At the PBEsol level, Cd6Te5S (space group P31m) shows a computed bandgap energy of 0.59 eV.

According to PBE, As substituting for S (next to 6 Mg) in Cd4Mg2S3Se3 (space group P-3m1) (1 in 9) has a lattice parameter a of 3.938 angstrom, a c-axis length of 19.16 angstrom, a mean dopant-site bond length (CN = 6) of 2.753 angstrom and a change in average atomic volume of 0.957 %.

At the RPBE level, the (010) surface of WSiGe (space group Cmmm) (11.9 Å film) shows a vacuum work function of 4.27 eV.

According to LDA, O substituting for F in H4PF (space group P63mc) (1 in 6) has a total magnetization of the cell of 1 μ_B and a largest on-site spin moment of 0.962 μ_B.

According to PBEsol, the (010) surface of PtNiGeSi (space group Pmc21) (5.9 Å film) has an electronic density of states near the Fermi level (within about 0.2 eV) of 0.623 states/eV per atom.

According to PBEsol, a C atom occupying a N lattice site (next to 1 Ge and 2 Si) in Ge3 N8 Si3 (space group No. 146) (doped with 12.5% carbon) has a lattice parameter a of 9.447 angstrom, a c-axis length of 5.841 angstrom, a mean dopant-site bond length (CN = 3) of 1.857 angstrom and a change in average atomic volume of 2.142 %.

At the PBE level, PdNiSi2 (space group Pmn21) shows a lattice parameter a of 3.409 angstrom, a b-axis lattice constant of 5.436 angstrom, a c-axis length of 5.921 angstrom, a mass density of 6.698 g/cm3, an average nearest-neighbor distance of 2.357 angstrom and a smallest interatomic separation of 2.356 angstrom.

According to r²SCAN, a freestanding sheet of I1 P1 Ti1 (space group No. 156) (2L) (remark: doubtful) has an electron affinity χ of 3.77 eV.